Cu(100), with half a layer of Cl in fourfold hollows (c(2×2)), reaction SiMe3(NMe2) → C5H14NSi* + H* (by C-H scission, with the H going to the surface's Cl; SiMe3(NMe2) = (dimethylamino)trimethylsilane), 1.01 nm² cell by r2SCAN+rVV10 => dTS(H–Cl) of the bond formed in the reaction 1.35 Å, dTS(C–H) of the bond cleaved in the reaction 1.88 Å, lower bound on the imaginary frequency of the transition state 144 1/cm
W(110) clean surface, reaction Cl* + H* → HCl (ligand's removal by adsorbed hydrogen; following HCl → Cl* + H*), 1.13 nm² simulation cell by r2SCAN+rVV10 => d(H–Cl) at the TS (bond formed) 1.31 Å, TS bond length r(H–W), shortest of 3 bonds broken in the reaction 3.11 Å, length of the longest of 3 scissile H–W bonds in the TS geometry 4.63 Å, TS bond length r(Cl–W), shortest of 3 bonds broken in the reaction 2.71 Å, length of the longest of 3 scissile Cl–W bonds in the TS geometry 3.94 Å, lower bound on the imaginary frequency of the transition state 314 1/cm
aminated monoclinic HfO2(001), with 3.8 bridging NH2 and 3.8 bridging OH per nm², reaction N-H* + HfCl4 → N-HfCl3* + HCl (first ligand exchange), 1.06 nm² cell by r2SCAN+rVV10 (remark: other bonds change too) => d(H–Cl) at the TS (bond formed) 1.35 Å, d(Hf–N) at the TS (bond formed) 2.08 Å, d(N–H) at the TS (bond cleaved) 1.84 Å, d(Hf–Cl) at the TS (bond cleaved) 2.83 Å, lower bound on the imaginary frequency of the transition state 220 1/cm
Ge(001)-2×1, otherwise covered with H, at −3.0% in-plane strain, reaction Cl* + H* → HCl(g) (recombinative desorption; both atoms leave one Ge atom) with both atoms from the first of two neighbouring top atoms that aren't dimerised (GeH-Cl and GeH-H), 2.41 nm² simulation cell by r2SCAN+rVV10 => d(H–Cl) at the TS (bond formed) 1.59 Å, d(Ge–H) at the TS (bond cleaved) 1.69 Å, d(Ge–Cl) at the TS (bond cleaved) 2.69 Å, lower bound on the imaginary frequency of the transition state 703 1/cm
AlN(10-10) with Al-NH2 and N-H surface groups, one on each top Al and N atom, reaction N-AlCl2* + H → N-AlCl* + HCl (ligand's removal by a hydrogen atom; following N-H* + AlCl3 → N-AlCl2* + HCl; the grafted Al is bonded to one N and two NH2 of the surface), 0.93 nm² simulation cell by r2SCAN+rVV10 => d(H–Cl) at the TS (bond formed) 1.40 Å, d(Al–Cl) at the TS (bond cleaved) 2.84 Å, lower bound on the imaginary frequency of the transition state 85 1/cm
hydroxylated (001) surface of anatase TiO2, bearing 4.7 terminal OH groups per square nanometre, reaction O-TiCl3* + H2O → O-TiCl2(OH)* + HCl (co-reactant's ligand exchange; following O-H* + TiCl4 → O-TiCl3* + HCl; the grafted Ti is bonded to one O and one OH of the surface), 1.28 nm² simulation cell by r2SCAN+rVV10 => d(H–Cl) at the TS (bond formed) 1.84 Å, d(Ti–O) at the TS (bond formed) 2.04 Å, d(O–H) at the TS (bond cleaved) 1.03 Å, TS bond length of the shorter of the two Ti–Cl bonds that are cleaved 3.30 Å, transition-state interatomic distance of the Ti–Cl bond broken in the reaction, larger of two values 3.55 Å, lower bound on the imaginary frequency of the transition state 44 1/cm
α-cristobalite SiO2(101) with 4.9 single silanols per nm², reaction O-Si(SiCl3)Cl2* + H → O-Si(SiCl3)Cl* + HCl (ligand's removal by a hydrogen atom; following O-H* + Si2Cl6 → O-Si(SiCl3)Cl2* + HCl; the grafted Si is bonded to one O of the surface; SiCl3 = trichlorosilyl), 1.63 nm² cell by r2SCAN+rVV10 => d(H–Cl) at the TS (bond formed) 1.52 Å, d(Si–Cl) at the TS (bond cleaved) 2.33 Å, lower bound on the imaginary frequency of the transition state 392 1/cm
otherwise adsorbate-free GaN(11-20) surface, reaction H2(g) + Cl* → H* + HCl(g) (exchange with a surface group; the molecule's H atom bonds to the surface group's Cl atom, and the rest of the molecule stays on the surface) at a surface Ga atom, with an H-terminated N neighbour, 1.14 nm² supercell by r2SCAN+rVV10 (remark: the saddle covers only part of the step) => d(H–Cl) at the TS (bond formed) 2.97 Å, TS bond length of the H–H bond that is cleaved 0.75 Å, d(Ga–Cl) at the TS (bond cleaved) 2.98 Å, lower bound on the imaginary frequency of the transition state 123 1/cm
Cu2O(100) with 5.6 bridging OH per nm² (a model of copper's native oxide), carrying the product of O-H* + MoCl5 → O-MoCl4* + HCl, reaction MoCl4* + H2 → MoHCl3* + HCl, 1.43 nm² periodic slab model by r2SCAN+rVV10 => dTS(H–Cl) of the bond formed in the reaction 1.49 Å, dTS(Mo–H) of the bond formed in the reaction 1.79 Å, H-H distance at the transition state, for a bond that the reaction breaks 1.05 Å, dTS(Mo–Cl) of the bond cleaved in the reaction 3.30 Å, lower bound on the imaginary frequency of the transition state 114 1/cm, zero-point energy correction to the transition-state energy relative to the separated reactants 0.07 eV
Si(100) (2×1) dimer surface, one OH and one H per dimer, OH on the same-side atom of successive dimers, reaction O-H* + O-HfCl3* → (O)2HfCl2* + HCl (later ligand exchange; following O-H* + HfCl4 → O-HfCl3* + HCl; the grafted Hf is bonded to one O and one OH of the surface), 1.18 nm² simulation cell by r2SCAN+rVV10 => d(H–Cl) at the TS (bond formed) 1.44 Å, d(O–H) at the TS (bond cleaved) 1.37 Å, d(Hf–Cl) at the TS (bond cleaved) 2.77 Å, lower bound on the imaginary frequency of the transition state 370 1/cm
otherwise adsorbate-free InP(001) in the 2×4 mixed-dimer structure, reaction AsH3(g) + Cl* → AsH2* + HCl(g) (exchange with a surface group; the molecule's H atom bonds to the surface group's Cl atom, and the rest of the molecule stays on the surface) at a surface In atom, with an H-terminated P neighbour, 2.77 nm² supercell by r2SCAN+rVV10 => d(H–Cl) at the TS (bond formed) 1.44 Å, d(As–H) at the TS (bond cleaved) 1.99 Å, d(In–Cl) at the TS (bond cleaved) 2.80 Å, lower bound on the imaginary frequency of the transition state 89 1/cm
hydroxylated wurtzite ZnO(0001), with 5.6 bridging OH per nm², reaction O-H* + MoO2Cl2 → O-MoO2Cl* + HCl (first ligand exchange), 1.08 nm² cell by r2SCAN+rVV10 (remark: the polar slab has an unscreened field) => d(H–Cl) at the TS (bond formed) 1.65 Å, d(Mo–O) at the TS (bond formed) 1.85 Å, d(O–H) at the TS (bond cleaved) 1.12 Å, d(Mo–Cl) at the TS (bond cleaved) 3.26 Å, lower bound on the imaginary frequency of the transition state 92 1/cm
hydroxylated rutile SnO2(110) with terminal OH at 4.7 nm⁻² and bridging OH at 4.7 nm⁻², reaction O-H* + MoO2Cl2 → O-MoO2Cl* + HCl (first ligand exchange), 1.29 nm² simulation cell by r2SCAN+rVV10 (remark: sensitive to the slab's thickness) => d(H–Cl) at the TS (bond formed) 1.32 Å, d(Mo–O) at the TS (bond formed) 1.97 Å, d(O–H) at the TS (bond cleaved) 1.70 Å, d(Mo–Cl) at the TS (bond cleaved) 3.08 Å, lower bound on the imaginary frequency of the transition state 799 1/cm
hydroxylated monoclinic ZrO2(001), with 7.5 bridging OH per nm², reaction O-H* + HfCl4 → O-HfCl3* + HCl (first ligand exchange), 1.07 nm² cell by r2SCAN+rVV10 (remark: the saddle covers only a later part of the step) => d(H–Cl) at the TS (bond formed) 1.44 Å, d(Hf–O) at the TS (bond formed) 2.03 Å, d(O–H) at the TS (bond cleaved) 1.42 Å, d(Hf–Cl) at the TS (bond cleaved) 3.45 Å, lower bound on the imaginary frequency of the transition state 521 1/cm
hydroxylated β-Ga2O3(010), with 5.8 terminal OH and 5.8 bridging OH per nm², reaction O-H* + MoO2Cl2 → O-MoO2Cl* + HCl (first ligand exchange), 1.37 nm² cell by r2SCAN+rVV10 => d(H–Cl) at the TS (bond formed) 1.62 Å, d(Mo–O) at the TS (bond formed) 1.93 Å, d(O–H) at the TS (bond cleaved) 1.14 Å, d(Mo–Cl) at the TS (bond cleaved) 3.00 Å, lower bound on the imaginary frequency of the transition state 212 1/cm
otherwise H-covered 4H-SiC(000-1), reaction H(g) + Cl* → HCl(g) (abstraction by a radical) at a surface C atom, with an H-terminated C neighbour, 0.98 nm² supercell by r2SCAN+rVV10 => d(H–Cl) at the TS (bond formed) 1.97 Å, d(C–Cl) at the TS (bond cleaved) 1.90 Å, lower bound on the imaginary frequency of the transition state 346 1/cm
TiN(111), with a full layer of O in the places of the next N, and H on one O in three, reaction O-H* + HfCl4 → O-HfCl3* + HCl (first ligand exchange), 0.93 nm² cell by r2SCAN+rVV10 => d(H–Cl) at the TS (bond formed) 1.35 Å, d(Hf–O) at the TS (bond formed) 2.92 Å, d(O–H) at the TS (bond cleaved) 1.56 Å, d(Hf–Cl) at the TS (bond cleaved) 2.79 Å, lower bound on the imaginary frequency of the transition state 110 1/cm
La2O3 (0001) (hexagonal, hydroxylated, 10.0 OH/nm²), reaction O-H* + MoO2Cl2 → O-MoO2Cl* + HCl (first ligand exchange), 1.20 nm² simulation cell by r2SCAN+rVV10 (remark: the saddle covers only a later part of the step; the saddle may be that of another motion) => d(H–Cl) at the TS (bond formed) 1.29 Å, d(Mo–O) at the TS (bond formed) 1.76 Å, d(O–H) at the TS (bond cleaved) 3.07 Å, d(Mo–Cl) at the TS (bond cleaved) 4.92 Å, lower bound on the imaginary frequency of the transition state 144 1/cm
β-Si3N4(0001) surface terminated with 6.0 OH nm⁻² and 6.0 NH nm⁻², reaction O-H* + HfCpCl3 → O-Hf(C5H5)Cl2* + HCl (HfCpCl3 = trichloro(cyclopentadienyl)hafnium), 1.50 nm² periodic slab model by r2SCAN+rVV10 (remark: the slab has a lower form) => dTS(H–Cl) of the bond formed in the reaction 1.39 Å, dTS(Hf–O) of the bond formed in the reaction 2.03 Å, dTS(O–H) of the bond cleaved in the reaction 1.45 Å, dTS(Hf–Cl) of the bond cleaved in the reaction 3.16 Å, lower bound on the imaginary frequency of the transition state 96 1/cm, zero-point energy correction to the transition-state energy relative to the separated reactants -0.10 eV
InGaZnO4 (amorphous, OH coverage 6.9 nm⁻²), reaction O-H* + InCl3 → O-InCl2* + HCl (first ligand exchange), computational cell spanning 1.16 nm^2 by r2SCAN+rVV10 (remark: one patch of a glass that a learned potential made) => TS bond length of the new H-Cl bond 1.30 Å, TS bond length of the new In-O bond 2.00 Å, TS bond length of the scissile O-H bond 2.42 Å, TS bond length of the scissile In-Cl bond 3.79 Å, lower bound on the imaginary frequency of the transition state 316 1/cm